LaTe on AlGaN2(0001) / r2SCAN with HSE06 band edges (remark: this method failed its lab check) / electron barrier height 0.18 eV / hole barrier height 4.00 eV
Fe(110) on AlF3(10−10) (rhombohedral trifluoride structure) / r2SCAN+rVV10 with HSE06 band edges / electron barrier height 3.80 eV
TiO2(112) [I41/amd] contacted by hexagonal MgB2(0001) / r2SCAN+rVV10 with HSE06 band edges (remark: this method failed a lab check: a barrier's change between two metals on one substrate) / electron barrier height 0.22 eV / hole barrier height 3.37 eV
rhombohedral Ca2PI(10-14) contacted by tetragonal TiAlN2(001) [rock salt (100)] / r2SCAN+rVV10 with HSE06 band edges (remark: this method failed a lab check: a barrier's change between two metals on one substrate) / electron barrier height 0.33 eV / hole barrier height 1.99 eV